Computed values

When rhombohedral Y2S3 (R-3m) is calculated with r²SCAN+rVV10, the calculated band-gap energy is 2.60 eV. In the lab, Y2S3 (monoclinic, P21/m) shows a band gap of 2.58 eV. When monoclinic In8Te12S3 (C2/c) is calculated with r²SCAN+rVV10, the ρ is 5.69 g/cc, the formation energy with respect to competing phases is -12 meV atom⁻¹ and the cohesion energy is 3.09 eV per atom. When In (I4/mmm) is calculated with r2SCAN, the net magnetization is 0.00 μB per atom. When Ge2ON2 (Cmc21) is calculated with r²SCAN for the defects, against the other code's G0W0 band edges, the p-type Fermi-level pinning energy relative to the G₀W₀ valence band maximum is 2.37 eV and the n-type Fermi-level limit below the G₀W₀ conduction band edge is 0.05 eV. When the (101) surface of Mg3Se2S (Cc) is calculated with r2SCAN, the specific surface energy is 0.58 J/m^2. We ran HSE06 on rhombohedral Sr3MoO6 (R-3) and found that its calculated band-gap energy is 4.01 eV. When rhombohedral Fe8Ga (R-3) (elements: metals) is calculated with r2SCAN, the energy cost of the most favourable interchange of two atoms of different species is 0.09 eV. We ran r2SCAN on a tetragonal ZrMoN(1 1 0) slab (P4/nmm) (slab: large) and found that its energy of hydrogen adsorption with the regularized-restored SCAN (r²SCAN) functional is -0.956 eV. We ran r²SCAN+rVV10 on Zr3GeTe3 (R3m) and found that its volume is 25.9 Å³ per atom. When C14 FeBe2 is calculated with r2SCAN, the bulk modulus K is 154 GPa. We ran r²SCAN+rVV10 on orthorhombic Ca5Ga2As6 (Pbam) and found that its G-modulus is 39 GPa and its tensile modulus is 95 GPa. We ran r²SCAN+rVV10 on orthorhombic CaMgAl (Imma) and found that its ρ is 2.10 g/cc, its formation energy with respect to competing phases is 35 meV atom⁻¹, its cohesion energy is 2.81 eV per atom and its electronic density of states at the Fermi level N(EF) is 0.55 per eV per atom.